Computed values

CoTaSi (Pnma), neutral Ta vacancy (V$_\text{Ta}$), 24-atom cell, chemical potentials of the pure elements
functional: optB88-vdW
remark: doubtful: it includes the strain energy of another functional's geometry
formation enthalpy: 3.08 eV

MoGeO$_4$ (I4$_1$md), neutral Ge vacancy (V$_\text{Ge}$), 24-atom cell, chemical potentials of the pure elements
functional: HSE
remark: doubtful: it includes the strain energy of another functional's geometry
formation enthalpy: 3.00 eV